Computed values

According to rVV10, Ti2TaMoSe8 in Cm has an electronic DOS in a window of about ±0.4 eV centered on the Fermi energy of 0.598 states/eV per atom, a spin polarization near the Fermi level of 9.08 % and a largest on-site spin moment of 0.313 μ_B.
At the SevenNet-0 (machine-learned potential) level, Cr<sub>7</sub>CaO<sub>12</sub> in Im-3, No. 204 shows a V/N of 10.3 Å^3/atom.
At the hybrid DFT (HSE06) level, La5OsSe4 in I4/m shows a V/N of 28.8 Å^3/atom.
According to LDA (VWN), Al<sub>7</sub>Cu<sub>2</sub>Ni<sub>3</sub>Co<sub>2</sub> in Amm2, No. 38 ((010) plane strained biaxially by -3%) has an electronic DOS in a window of about ±0.4 eV centered on the Fermi energy of 0.370 states/eV per atom.
At the r²SCAN+D3(BJ) level, alpha-tetrathiafulvalene (C<sub>6</sub>H<sub>4</sub>S<sub>4</sub>) in P2<sub>1</sub>/c, No. 14 (P = 0.5 GPa) shows a direction-averaged hole mass m<sub>h</sub> (harmonic mean) of 1.920 m₀.
According to vdW-DF-C09, AlCo<sub>3</sub>Ta<sub>2</sub> in P4/mmm, No. 123 has an electronic DOS in a window of about ±0.2 eV centered on the Fermi energy of 0.897 states/eV per atom.
According to hybrid DFT (HSE06), VMo<sub>2</sub>Se<sub>2</sub>Te<sub>4</sub> in P3m1, No. 156 ((0001) plane strained biaxially by +1%) has a net magnetic moment μ of 0.12 μB per atom.
According to DFT (LDA), AlIn<sub>2</sub>Sb<sub>3</sub> in I4/mmm, No. 139 has a V/N of 25.6 Å^3/atom.
According to r²SCAN+D3(BJ), VZrHfTe<sub>6</sub> in Cm, No. 8 (FM) has an a-axis length of 14.88 Å, a cell length b of 3.923 Å, a unit-cell parameter c of 9.447 Å, a ρ of 6.885 g/cc, a ⟨d<sub>NN</sub>⟩ of 2.808 Å and a conventional-cell β of 108.2 deg.
At the DFT (r2SCAN) level, Fe8Ag in I4/mmm shows a net magnetic moment μ of 2.38 μB per atom.
At the DFT (r2SCAN) level, Zn<sub>3</sub>Au<sub>4</sub>Zr<sub>2</sub> in C2/m, No. 12 shows an a-axis length of 8.262 Å, a cell length b of 4.529 Å, a unit-cell parameter c of 8.559 Å, a ρ of 12.27 g/cc, a ⟨d<sub>NN</sub>⟩ of 2.631 Å and a conventional-cell β of 99.76 deg.
According to hybrid DFT (HSE06), Ru<sub>2</sub>Bi<sub>3</sub>ScO<sub>9</sub> in C2/m, No. 12 (P = 5 GPa) has a V/N of 12.7 Å^3/atom.